DFT results

## cubic IrInBi(110) surface (space group F$\bar{4}$3m, #216), 9.1 Å film
DFT-PBEsol results
density of states within about 0.2 eV of the Fermi energy: 0.553 states/eV per atom

## Co (space group Fd-3m), (001) surface, 4.3 Å film
DFT-PBE results
density of states within about 0.2 eV of the Fermi energy: 1.385 states/eV per atom
spin polarisation in the vicinity of the Fermi level: -80.44 %
highest spin magnetic moment among all atomic sites: 1.895 μ_B

## monoclinic Ag$_{2}$Cu$_{3}$Al$_{5}$(010) surface (space group C2/m, #12), 6.2 Å film
DFT-PBEsol results
density of states within about 0.2 eV of the Fermi energy: 0.380 states/eV per atom

## NiAl2 (space group Immm)
DFT-r2SCAN results
density of states within about 0.2 eV of the Fermi energy: 0.259 states/eV per atom
mean Fermi speed: 7.762 10⁵ m/s

## orthorhombic Ni$_{2}$InSb(100) surface (space group Pmn2$_{1}$, #31), 7.7 Å film
DFT (LDA) results
density of states within about 0.2 eV of the Fermi energy: 0.545 states/eV per atom

## orthorhombic ordered Ta$_{0.5}$Nb$_{0.5}$As$_{0.5}$P$_{0.5}$(010) surface (space group Imm2, #44), 6.8 Å film
DFT-PBEsol results
density of states within about 0.2 eV of the Fermi energy: 0.600 states/eV per atom

## orthorhombic TiMoSi$_{2}$(100) surface (space group Pmn2$_{1}$, #31), 5.9 Å film
DFT-r2SCAN results
density of states within about 0.2 eV of the Fermi energy: 0.713 states/eV per atom

## In2AsBi (space group P4mm), sheet, 2 layers
rev-vdW-DF2 results
density of states within about 0.2 eV of the Fermi energy: 0.258 states/eV per atom

## rhombohedral ordered InP$_{0.5}$As$_{0.5}$(11$\bar{2}$0) surface (space group R$\bar{3}$m, #166), 3.9 Å film
DFT-r2SCAN results
density of states within about 0.2 eV of the Fermi energy: 0.206 states/eV per atom

## Ni3Fe (space group I4/mmm), (100) surface, 3.5 Å film
PW91 results
density of states within about 0.2 eV of the Fermi energy: 1.169 states/eV per atom
spin polarisation in the vicinity of the Fermi level: -67.32 %
highest spin magnetic moment among all atomic sites: 3.030 μ_B

## tetragonal YBa$_{2}$Cu$_{3}$O$_{6}$(101) surface, 3.7 Å film
PW91 results
density of states within about 0.2 eV of the Fermi energy: 1.038 states/eV per atom

## RuNiGaAl (space group P4mm), (110) surface, 8.4 Å film
DFT-PBEsol results
density of states within about 0.2 eV of the Fermi energy: 0.553 states/eV per atom

## tetragonal Sr-122 (SrFe$_{2}$As$_{2}$) (space group I4/mmm, #139), (101) slab, 7.5 Å film
DFT-r2SCAN results
remark: doubtful
density of states within about 0.2 eV of the Fermi energy: 0.781 states/eV per atom

## trigonal titanium(IV) sulfide (TiS$_{2}$) (space group P$\bar{3}$m1, #164)
DFT (LDA) results
density of states within about 0.2 eV of the Fermi energy: 0.210 states/eV per atom
mean Fermi speed: 3.933 10⁵ m/s

## trigonal TiMoAlC (space group P$\bar{3}$m1, #164)
DFT-r2SCAN results
density of states within about 0.2 eV of the Fermi energy: 0.287 states/eV per atom

## rhombohedral samarium (Sm) (space group R$\bar{3}$m, #166), (0001) slab, 6.1 Å film
DFT-PBE results
density of states within about 0.2 eV of the Fermi energy: 7.375 states/eV per atom
spin polarisation in the vicinity of the Fermi level: 84.29 %
highest spin magnetic moment among all atomic sites: 5.719 μ_B

## CoNiCu, (100) film, about 12 Å thick ({0001} on the underlying hexagonal axes), with Ir for the outermost Co
DFT-PBEsol results
density of states within about 0.2 eV of the Fermi energy: 1.029 states/eV per atom
spin polarisation in the vicinity of the Fermi level: -44.55 %
highest spin magnetic moment among all atomic sites: 1.659 μ_B

## FeCoNi (space group P3m1), (11-20) surface, 6.2 Å film
rev-vdW-DF2 results
density of states within about 0.2 eV of the Fermi energy: 1.227 states/eV per atom
spin polarisation in the vicinity of the Fermi level: -72.02 %
highest spin magnetic moment among all atomic sites: 2.869 μ_B

## Ge2SiC (space group Pmn21), (100) surface, 4.6 Å film
DFT-PBEsol results
density of states within about 0.2 eV of the Fermi energy: 0.436 states/eV per atom

## hexagonal YAgSi(10$\bar{1}$0) surface (space group P$\bar{6}$2m, #189), 18.0 Å film
DFT-PBE results
density of states within about 0.2 eV of the Fermi energy: 0.216 states/eV per atom

## hexagonal TaSiC$_{2}$ (space group P6$_{3}$mc, #186)
RPBE results
density of states within about 0.2 eV of the Fermi energy: 0.347 states/eV per atom

## orthorhombic MnP (space group Pnma), (001) surface, 8.8 Å film
DFT-PBE results
density of states within about 0.2 eV of the Fermi energy: 0.633 states/eV per atom
spin polarisation in the vicinity of the Fermi level: -37.83 %
highest spin magnetic moment among all atomic sites: 2.256 μ_B

## Hf3ZrCN3 (space group R3m)
DFT-PBE results
density of states within about 0.2 eV of the Fermi energy: 0.286 states/eV per atom

## titanium monosilicide (TiSi), (010)-oriented film, about 8 Å thick, with Ta for the outermost Ti
PW91 results
density of states within about 0.2 eV of the Fermi energy: 0.680 states/eV per atom